optB86b-vdW run on HPbOI [C2/m], neutral interstitial F, supercell of 32 atoms finished: computed gap between filled and empty levels = 0.000 eV
HSE12s run on half-Heusler ZrIrAs [F-43m], (110) surface, 17.2 Å film finished: electron affinity = 3.67 eV
HSEsol run on SrO₄Cl₂ [Ccce], sheet, layer count 1 finished: ionization energy = 5.76 eV
SevenNet-0 (machine-learned potential) run on HfV₂MoO₆ [R3] (remark: doubtful: it relaxed to a cell whose proportions differ from the given one's by over 8%) finished: volume = 12.0 Å³/atom
HSE06 run on Y₃PtZn₂ [P3̄m1] (remark: doubtful: it includes the strain energy of another functional's geometry) finished: formation energy = -0.73 eV/atom
r2SCAN+D3(BJ) run on LiScSi₂O₆ (001) [C2/c], thickness t = 10.1 Å finished: ionization energy = 6.03 eV
DD-PBE0 run on Pb₃SnTe₄ [Cmmm] finished: computed widest gap near the Fermi level = 0.543 eV, computed gap between filled and empty levels = 0.543 eV
HSE06 run on MgPtPdAg [Pmmm], neutral Ag vacancy, supercell of 32 atoms finished: density of states within about 0.4 eV of the Fermi level = 0.287 states/eV per atom
SG4 run on Pt₂Au (0001) [P3̄m1], thickness t = 20.9 Å finished: surface energy = 1.71 J/m2
r2SCAN run on Y₃ScAl₄ (110) [P4/mmm], thickness t = 4.9 Å finished: mean distance to the nearest neighbour = 3.046 Å, distance between the film's outermost nuclei = 3.378 Å, shortest distance between two atoms = 2.957 Å
MACE-MPA-0 (machine-learned potential) run on TiCu₂Sb [P4/mmm], neutral Ti antisite on the Sb site, vs. pure elements, 32 atoms/cell finished: formation energy = 0.72 eV
r2SCAN run on MoRu₄Al₃ [P4/mmm], neutral Al vacancy (site 1 of 3), vs. pure elements, 32 atoms/cell finished: formation energy = 4.29 eV
r2SCAN run on TiMo₃ [Cmmm], neutral Mo vacancy (next to 6 Mo and 2 Ti), supercell of 36 atoms finished: density of states within about 0.4 eV of the Fermi level = 0.888 states/eV per atom
r2SCAN+SOC run on HfPd₁₄Ag [P4/mmm], neutral Hf antisite on the Pd site (site 2 of 5), supercell of 32 atoms (remark: doubtful) finished: density of states within about 0.4 eV of the Fermi level = 0.867 states/eV per atom
r2SCAN run on BaHfP₂ [R3̄m], neutral P vacancy, supercell of 28 atoms finished: mean outward shift of the defect site's first shell of neighbours = 0.296 Å, largest shift of a host atom = 0.303 Å
PBEsol run on AuSn (110) [P4/mmm], thickness t = 9.7 Å finished: surface energy = 0.49 J/m2
r2SCAN run on CaNi₂Cu₄ [I4/mmm], Fe atom occupying a Ni lattice site, sublattice concentration 1/8 finished: lattice constant a = 6.261 Å, lattice constant c = 4.786 Å, mean distance from the doped site to its 10 nearest neighbours = 2.547 Å, change in volume per atom = 0.923 %
PBEsol run on coldwellite (Pd₃Ag₂S) finished: formation energy = -0.21 eV/atom
PET-OMat-S (machine-learned potential) run on KRuS₃ [R3̄m] finished: shear modulus (Hill average) = 9.61 GPa, Young's modulus (Hill average) = 25.41 GPa, elastic constant C11 = 82.81 GPa, elastic constant C12 = 42.56 GPa, elastic constant C13 = 6.70 GPa, elastic constant C33 = 16.23 GPa
r2SCAN run on FrCoF3 [P63/mmc], Cu substituting for Co, 1 in 6 (remark: doubtful: the cell's symmetry or starting geometry may have kept it from a lower structure) finished: mean distance from the doped site to its 6 nearest neighbours = 2.096 Å
N12 run on Cu₄SnSiTe₆ [Cm] finished: density of states within about 0.4 eV of the Fermi level = 0.191 states/eV per atom
AM05+SOC run on La4Po3Te [Pm-3m] (remark: doubtful: it includes the strain energy of another functional's geometry) finished: energy of mixing from LaPo and LaTe in the Fm-3m structure = 6.570 meV/atom
SevenNet-0+D3(BJ) (machine-learned potential) run on CuC₄N₃ [Ima2] (remark: doubtful: it relaxed to a cell whose proportions differ from the given one's by over 8%) finished: bulk modulus = 26 GPa
SevenNet-l3i5 (machine-learned potential) run on ScSbSe₃, Ge atom occupying a Sb lattice site in a sheet, sublattice concentration 1/4 finished: substitution energy = 0.08 eV